When K<sub>3</sub>NbO<sub>3</sub>S (space group P2<sub>1</sub>/m, #11) is calculated with r²SCAN, the m<sub>h</sub>* (∥ b) is 6.5 m_e and the a-axis hole mass m<sub>h</sub>,a is 16 m_e. When Rb2AcNpSe4 (space group P2/m) is calculated with r2SCAN+rVV10, the Np-projected spin moment magnitude from a calculation with spin-orbit coupling is 3.64 μ_B and the total spin mag. moment incl. SO coupling is 3.88 μB per formula unit. When Br<sub>5</sub>KTh (space group Cmcm, #63) is calculated with HSE06, the calculated smallest direct band-gap energy E<sub>g</sub>,dir is 4.53 eV, the calculated band-gap energy (incl. SOC) is 4.47 eV and the calculated spin-orbit-corrected direct band-gap energy is 4.49 eV. When C13H12S2 (space group P21212) is calculated with r2SCAN+rVV10 shifted to the HSE06 gap, the a-axis refractive index at 589 nm is 1.92, the refractive index n along [010] at λ = 589 nm is 2.10 and the n (E ∥ c, λ = 589 nm) is 1.81. We ran r2SCAN+rVV10 on YbIF (space group P-62m) and found that its average volume of ytterbium atoms by Bader partitioning is 19.8 Å³, its average volume of iodine atoms by Bader partitioning is 54.9 Å³ and its average volume of fluorine atoms by Bader partitioning is 18.6 Å³. When AlFr<sub>2</sub>O<sub>12</sub>Te<sub>3</sub> (space group R-3m, #166) is calculated with r²SCAN, the DOS(E<sub>F</sub>) is 0.30 per eV per atom. We ran r2SCAN+rVV10 on C6H18CoHgN4S5Sb2 (space group P-1) and found that its mean Bader charge on nitrogen atoms is -1.14 e, its mean Bader charge on hydrogen atoms is 0.16 e, its mean Bader charge on mercury atoms is 0.54 e, its mean Bader charge on cobalt atoms is 1.16 e, its mean Bader charge on antimony atoms is 1.18 e and its mean Bader charge on carbon atoms is 0.32 e. When Al<sub>8</sub>Pd<sub>2</sub>Sr (space group C2/m, #12) is calculated with r²SCAN, the real part of the dielectric function at 633 nm is -2.9 and the optical dielectric constant (imaginary part, 633 nm) is 21. When CrVO<sub>4</sub> (chromium vanadate) (space group C2/m, #12) is calculated with r2SCAN+U shifted to the HSE06 gap, the calculated absorption onset relative to the band gap is 0.27 eV, the direct optical absorption onset E<sub>onset</sub> at 10 μm⁻¹ is 2.93 eV, the direct-transition absorption coefficient α(589 nm) is 0.00 per μm and the limiting efficiency of a 0.5-micrometre-thick solar cell based on the direct absorption spectrum is 8.7 %. When LiNiZnGa (space group F-43m) is calculated with r²SCAN, the absorptive part of the interband relative permittivity at 3 eV is 16 and the absorptive part of the interband relative permittivity at 5 eV is 6.7. We ran r²SCAN on Ca<sub>3</sub>Co<sub>4</sub>Ge<sub>4</sub> (space group I-43m, #217) and found that its bulk modulus B<sub>0</sub> is 82 GPa. We ran r2SCAN+U on Co<sub>2</sub>Nd<sub>5</sub>O<sub>12</sub> (space group P1, #1) and found that its valence-band hole effective mass at an angle of 6° to a is 4.3 m_e, its hole effective mass at 7° from the normal to the ab plane is 11 m_e and its m<sub>h</sub>* (13° from b*) is 13 m_e.